Computed values

r²SCAN-D4//ωB97X-D3(BJ) gives the O⁻ + C(OH)2⁺ ion-pair channel of gas-phase CO(OH)2 under electron impact (parent molecule: carbonic acid) (remark: not checked against measurements) a thermochemical threshold energy at 0 K of 14.09 eV.

B2GP-PLYP-D3(BJ)//ωB97X-D3(BJ) gives the gas-phase ion-pair formation e⁻ + TiCl3(NEt2) → TiCl2(NEt2)⁺ (rearranged) + Cl⁻ + e⁻ (remark: not checked against measurements) a thermochemical threshold energy at 0 K of 7.88 eV.